GGA-PBEsol run on AlSc12Sn3 (space group P4/mmm, tetragonal) finished: formation energy = -0.4 eV/atom
HSE run on FeCuSi (space group Cmcm), at 4 GPa finished: net magnetization = 0.0 μB/atom
r²SCAN run on BCo2Ta (space group P2_1/c, monoclinic) finished: average volume per atom = 11 Å^3/atom
HSE run on MnAl (space group Pm-3m), +1.5% uniaxial strain along [111] finished: calculated bandgap energy = 0.0 eV
r²SCAN run on Al3PtRu2 (space group Cmmm, orthorhombic) finished: lattice parameter a = 4.188 Å, b lattice parameter = 12.60 Å, c = 3.064 Å, mass density = 9.822 g/cm3, ⟨d_NN⟩ = 2.570 Å
GGA-PBEsol run on La4Zn3 (space group R-3) finished: formation energy = -0.2 eV/atom
GGA-PBEsol run on HgPb4Te5 (space group I4/mmm, tetragonal), +2% biaxial strain in the (001) plane, other dimensions held (remark: doubtful: the average over energy may be far from the value at the Fermi level itself, and can even change the other way) finished: density of states N(E) averaged over approximately E_F ± 0.2 eV = 0.199 states/eV per atom
OFR2 run on orthorhombic CuGeO3 (space group Pmma) (remark: doubtful: the run may have ended in a false, metastable or unconverged electronic or spin state) finished: net magnetization = 0.0 μB/atom
GLLB-SC run on HfPbS3 (space group Pm-3m, cubic) finished: calculated bandgap energy = 1.8 eV
evGW0@r2SCAN run on Ag4O8SiSnZn2 (space group P1, triclinic), -2.4% biaxial strain in the (100) plane, other dimensions held finished: calculated minimum direct band gap = 1.599 eV
MACE-MPA-0 (machine-learned potential) run on CaO3Se (space group P2_1/c, monoclinic), +1.5% biaxial strain in the (010) plane, other dimensions held finished: strain energy per atom = 2.216 meV per atom, mean in-plane stress σ_∥ (positive = tensile) = 1.500 GPa
GAM run on Co4Ta5W (space group P4/mmm, tetragonal), on the lattice of Ta5WMo4 finished: density of states N(E) averaged over approximately E_F ± 0.2 eV = 0.639 states/eV per atom, degree of spin polarisation around E_F = 41.35 %, largest local magnetic moment (spin contribution) = 1.788 Bohr magnetons